crystal & symmetry & system & functional & computed bandgap [eV] \\
\hline
cubic SrF2 & Fm-3m & started as fluorite & r²SCANh & 8.59 \\